HSE gives orthorhombic Mo$_{4}$C$_{3}$ in #65 a density of states within about 0.2 eV of the Fermi energy of 0.324 states/eV per atom.

GGA-PBEsol predicts that monoclinic AgHgBi$_{2}$As$_{2}$ in #6 has a density of states within about 0.2 eV of the Fermi energy of 0.358 states/eV per atom.

HSE gives orthorhombic Zr$_{2}$Fe$_{2}$Al in #71 a density of states within about 0.2 eV of the Fermi energy of 0.446 states/eV per atom, a Hill shear modulus of 54.99 GPa, an isotropic Young's modulus in the Voigt–Reuss–Hill (VRH) scheme of 147.8 GPa, a VRH Poisson's ratio of 0.344, a polycrystalline longitudinal elastic wave velocity v$_{l}$ of 5.879 km s⁻¹ and a speed of sound (shear waves, polycrystal) of 2.869 km s⁻¹.

GGA-PBEsol predicts that tetragonal AgCu$_{2}$SbTe$_{4}$ in #121 has a density of states within about 0.2 eV of the Fermi energy of 0.277 states/eV per atom, a Hill shear modulus of 16.78 GPa, an isotropic Young's modulus in the Voigt–Reuss–Hill (VRH) scheme of 45.60 GPa, a c$_{11}$ of 67.91 GPa, a c$_{12}$ of 48.35 GPa and a c$_{13}$ of 46.21 GPa.

OFR2 gives tetragonal IrCuMg$_{4}$ in #123 a density of states within about 0.2 eV of the Fermi energy of 0.342 states/eV per atom.

HSE03 predicts that hexagonal BaAu in #194 has a density of states within about 0.2 eV of the Fermi energy of 0.532 states/eV per atom and a ⟨v$_{F}$⟩ of 4.692 10⁵ m/s.

r²SCAN gives tetragonal CaMg$_{2}$Cd$_{2}$ in #139 a density of states within about 0.2 eV of the Fermi energy of 0.531 states/eV per atom.

HSE predicts that trigonal Sc$_{2}$AuGa$_{3}$ in #156 has a density of states within about 0.2 eV of the Fermi energy of 0.179 states/eV per atom.